polar orthorhombic (Pca21) ZrO2 with La on 6.25% of the cation sites and compensating vacancies on 1.56% of the O sites, film orientation (001), -1% biaxial strain, Zr30La2O63 simulation cell, one quasi-random structure
functional: DFT-LDA
remark: not checked against measurements
unit-cell parameter a: 5.187 angstrom
unit-cell dimension along the b axis: 4.991 angstrom
unit-cell parameter c: 5.114 angstrom

diamond-cubic germanium in No. 227, silver on a lattice site
functional: r2SCAN with HSE06 band edges
remark: an unsure finite-size correction; spin-orbit coupling matters here, and is left out; less sure for a partly filled d or f shell; a charge may not be stable; this method missed its lab check
(0/+) level relative to the valence band maximum: 0.08 eV
donor ionization energy (0/+): 0.68 eV
(2-/-) level relative to the valence band maximum: 0.66 eV
(2-/-) level's depth below the conduction band minimum: 0.10 eV
lab value: Ge (Fd-3m): defect level above the valence band = 0.035 eV (for Ag, donor, substitutional, DLTS), defect level below the conduction band = 0.144 eV (for Ag, acceptor, 2-/3-, substitutional, DLTS), defect level below the conduction band = 0.29 eV (for Ag, second acceptor level, substitutional)

gas-phase reaction Nb3F15 → 3 NbF5
functional: PBE0-D3(BJ)
remark: not checked against measurements
Δ_dissH(298 K): 158.0 kJ mol⁻¹
ΔrS at 298 K, 1 bar: 338 J/(mol K)

the gas-phase dissociation NHMe⁺ (rearranged) → CH2=NH + H⁺, parent molecule: methylaminyl radical
functional: ωB97M-V//ωB97X-D3(BJ)
remark: not checked against measurements
0 K dissociation energy: 8.83 eV

CF3CH2⁺ (rearranged) + F + 2e⁻ channel in the electron ionization of gas-phase CH2FCF3, parent molecule: 1,1,1,2-tetrafluoroethane
functional: PBE0-D3(BJ)//ωB97X-D3(BJ)
0 K thermochemical limit for the reaction: 13.53 eV

gaseous MoCl(NCMe), name: (acetonitrile)chloromolybdenum
functional: r2SCAN-D4//ωB97X-D3(BJ)
remark: not checked against measurements; a ground state's spin is unsure
vertical ionization energy: 7.37 eV
adiabatic ionisation energy: 6.88 eV
E(neutral) − E(anion) with both at the neutral equilibrium geometry: 0.26 eV
AEA: 0.91 eV

tetragonal polymorph of Hf0.5Zr0.5O2 (P42/nmc) with silicon replacing 6.25% of the host cations, epitaxial constraint: polar phase (111), biaxial strain +2%, orientation of lowest energy for this phase, 1 SQS, Hf15Zr15Si2O64
functional: DFT-LDA
remark: the same calculation in r2SCAN+rVV10 missed its lab check; the tetragonal cell is distorted, and is tetragonal only on average
E − E(monoclinic film): -33.1 meV per formula unit

low-density a-InGaZnO4 model with ρ = 5.24 g·cm⁻³, Zn atom (bonded to 4 O; 3.69 Å from the defect) at an O vacancy (charge 0; the missing O was bonded to 1 Ga and 2 Zn; nearest metals Ga at 1.4 Å, Zn at 1.6 Å, Zn at 2.4 Å, Zn at 3.2 Å and In at 3.5 Å)
functional: HSE06 on r2SCAN geometries
remark: such values missed their lab check; a learned potential made the glass
nuclear quadrupole coupling constant C_Q of ⁶⁷Zn: -26.4 MHz